## Ba2PtZn2 (space group C2/m), Ni dopant on a Pt site, sublattice concentration 1/6
PBEsol results
average DOS within approximately ±0.4 eV of the Fermi level: 0.634 states/eV per atom

## Au2In2BiSb (space group P-4m2)
r2SCAN results
average DOS within approximately ±0.4 eV of the Fermi level: 0.371 states/eV per atom

## ScHfIr2 (space group P4/mmm)
r²SCAN+rVV10 results
remark: doubtful
average DOS within approximately ±0.4 eV of the Fermi level: 0.448 states/eV per atom

## Mo4Pd5Pt3 (space group C2)
rMS-RPBEl results
average DOS within approximately ±0.4 eV of the Fermi level: 0.621 states/eV per atom

## Sn3Ge2Se10 (space group P-1), neutral Ge antisite on the Sn site (site 2 of 2), 30 atoms per supercell
rVV10 results
average DOS within approximately ±0.4 eV of the Fermi level: 0.408 states/eV per atom

## Sr6NiPt (space group P312)
HSE06 results
remark: doubtful: the average over energy may be far from the value at the Fermi level itself, and can even change the other way
average DOS within approximately ±0.4 eV of the Fermi level: 0.546 states/eV per atom

## Sr2Rh4InAs3 (space group C222), Au dopant on a Rh site (site 2 of 3), sublattice concentration 1/12
r2SCAN results
average DOS within approximately ±0.4 eV of the Fermi level: 0.587 states/eV per atom

## Ba2SrAg2 (space group P4/mbm), neutral Ba-on-Sr antisite, 30-atom cell
PBEsol results
average DOS within approximately ±0.4 eV of the Fermi level: 0.778 states/eV per atom

## Sr10Si10O (space group C2/m), neutral N interstitial, 42-atom cell
HSEsol results
average DOS within approximately ±0.4 eV of the Fermi level: 0.187 states/eV per atom

## Y6RuRh5 (space group Cmmm), neutral Ru antisite on the Y site (next to 6 Rh and 2 Ru), 36 atoms per supercell
HSE06 results
average DOS within approximately ±0.4 eV of the Fermi level: 0.373 states/eV per atom

## Ba4PdAu (space group C2/c)
optB88-vdW results
average DOS within approximately ±0.4 eV of the Fermi level: 0.687 states/eV per atom

## YGa2Sb (space group P4/mmm), Al substituting for Sb, 1 in 8
r²SCAN+SOC results
average DOS within approximately ±0.4 eV of the Fermi level: 0.368 states/eV per atom

## ScTi2Ru3 (space group P4/mmm), neutral Ti antisite on the Ru site (next to 6 Ru, 4 Sc and 4 Ti), 54 atoms per supercell
optB88-vdW results
average DOS within approximately ±0.4 eV of the Fermi level: 0.486 states/eV per atom

## Ge3Si5C6 (space group P1), B dopant on a C site (site 6 of 6), sublattice concentration 1/12
mBEEF results
average DOS within approximately ±0.4 eV of the Fermi level: 0.024 states/eV per atom

## Sc3InC (space group R-3m), P dopant on a C site, sublattice concentration 1/7
OFR2 results
average DOS within approximately ±0.4 eV of the Fermi level: 0.291 states/eV per atom

## TaWSiC3 (space group Cm)
PBEsol results
average DOS within approximately ±0.4 eV of the Fermi level: 0.387 states/eV per atom
Hill shear modulus: 86.68 GPa
VRH-averaged elastic modulus E: 231.3 GPa
isotropic Poisson ratio (VRH): 0.334
longitudinal sound velocity v_l (polycrystalline): 5.991 km/s
v_t (polycrystal): 2.990 km/s

## HfZrCTe (space group P-3m1)
BEEF-vdW results
average DOS within approximately ±0.4 eV of the Fermi level: 0.266 states/eV per atom

## CoPd6Zn (space group P4/mmm)
r²SCAN+rVV10 results
average DOS within approximately ±0.4 eV of the Fermi level: 0.869 states/eV per atom
spin polarisation near the Fermi level: -22.88 %
highest spin magnetic moment among all atomic sites: 2.300 μ_B

## Rh4Zn3Sb (space group I4/mmm)
r2SCAN results
average DOS within approximately ±0.4 eV of the Fermi level: 0.251 states/eV per atom

## Sn3Ge2Si7 (space group Cm), C dopant on a Ge site (next to 4 Si), sublattice concentration 1/6
PBEsol results
average DOS within approximately ±0.4 eV of the Fermi level: 0.167 states/eV per atom

## Y4Ag3Zn (space group P4/mmm)
SCAN+rVV10 results
average DOS within approximately ±0.4 eV of the Fermi level: 0.646 states/eV per atom

## Pd2Au5Ag (space group Pbam)
HSE06 results
average DOS within approximately ±0.4 eV of the Fermi level: 0.237 states/eV per atom

## TaW3S2Se6 (space group Pmm2)
r2SCAN results
average DOS within approximately ±0.4 eV of the Fermi level: 0.302 states/eV per atom

## SrCu3 (space group C2/m), neutral vacancy on the Cu sublattice (site 4 of 4), 36 atoms per supercell
BEEF-vdW results
average DOS within approximately ±0.4 eV of the Fermi level: 0.449 states/eV per atom

## IrRhNiAl3 (space group P3m1), Si dopant on an Al site (next to 3 Ir, 2 Ni and 3 Rh), sublattice concentration 1/18
HSE06 results
average DOS within approximately ±0.4 eV of the Fermi level: 0.387 states/eV per atom

## ZrMo3S7Te (space group P3m1), neutral vacancy on the Mo sublattice (site 3 of 3), 36 atoms per supercell
r²SCAN+D3(BJ) results
average DOS within approximately ±0.4 eV of the Fermi level: 0.295 states/eV per atom

## Ru3Rh2CoAl6 (space group Immm)
HSE03 results
average DOS within approximately ±0.4 eV of the Fermi level: 0.242 states/eV per atom

## WReSe4 (space group Pmmn)
r²SCAN+D3(BJ) results
average DOS within approximately ±0.4 eV of the Fermi level: 0.367 states/eV per atom

## HfTaPtS6 (space group Cm)
LDA results
average DOS within approximately ±0.4 eV of the Fermi level: 0.412 states/eV per atom

## γ-trititanium pentoxide
GFN1-xTB (tight binding) results
average DOS within approximately ±0.4 eV of the Fermi level: 1.374 states/eV per atom

## Ti2Nb2GaC3 (space group P6_3/mmc), Mn dopant on a Ti site, x_Mn = 25%
LDA results
average DOS within approximately ±0.4 eV of the Fermi level: 0.445 states/eV per atom
spin polarisation near the Fermi level: -7.14 %
cell spin magnetic moment: 1.254 μ_B
highest spin magnetic moment among all atomic sites: 1.408 μ_B

## Hf3Zr2CN4 (space group C2/m), Pb dopant on a Zr site, sublattice concentration 1/6
SCAN+rVV10 results
average DOS within approximately ±0.4 eV of the Fermi level: 0.257 states/eV per atom